Computed values

With DFT (r2SCAN), we obtain for CdZnSbAs (space group P212121) a shear modulus μ of 30 GPa and an E of 77 GPa. Calculations on Mg2SbN (space group P2/m) with r²SCAN, from the Fermi surface yield an average Drude plasma frequency of 6.13 eV. Measurements on MnTe (P63/mmc) find a band gap of 1.3 eV (NiAs type). Calculations on alpha-MnTe (space group #194) with hybrid DFT (HSE06) yield a calculated band gap of 1.35 eV. With r²SCAN+rVV10, we obtain for monoclinic Cu2GeTe3 (space group #6) an ω_p,mid/ω_p,max (principal values) of 0.90, a fraction of incident solar radiation absorbed by a flat surface of 58 %, a light transmittance τ_v of a layer of thickness 10 nm under daylight illumination of 53 %, a quasi-static Q_LSPR (−ε_1/ε_2) at 1064 nm of 0.32, a reflectivity R(λ = 1064 nm) of 52 % and a variation of reflectance R with polarisation at 1064 nm of 37 points. Calculations on orthorhombic Zn4SnS6 (space group #21) with DFT (r2SCAN) yield a shear modulus μ of 30 GPa and an E of 75 GPa. With r²SCAN+rVV10, we obtain for trigonal Be3PoTe2 (space group #156) a magnetic moment of 0.00 Bohr magnetons per atom. With r²SCAN, with independent particles, we obtain for trigonal PtB (space group #164) a k (film, λ = 193 nm) of 1.84 and a refractive index n of the film at 193 nm of 2.02. With DFT (r2SCAN), we obtain for the (10-17) surface of LiScS2 (space group R-3m) a surface formation energy of 0.52 J/m². With DFT (PBEsol), we obtain for tetragonal HgTaO3 (space group #92) a magnetic moment of 0.00 Bohr magnetons per atom. Calculations on tetragonal LiCu2VO4 (space group #121) with r²SCAN+U yield an E_f of -1.73 eV per atom. Calculations on ZnGa12As2Te13 (space group Cm) with DFT (r2SCAN) yield a r2SCAN high-frequency relative permittivity of 9.75. Calculations on Ca3AgHClF3 (space group Imm2) with DFT (r2SCAN) yield a bulk modulus B_0 of 29 GPa.